Simulation summary

[PBEsol] HfVS4, sheet, -1.6% uniaxial strain in its plane, at right angles to a shortest lattice vector: in-plane transverse strain = 0.224 %
[GW (G0W0 from PBE)] Hf1 Li2 Mo1 O6 (R3, #146): calculated VBM–CBM gap = 4.92 eV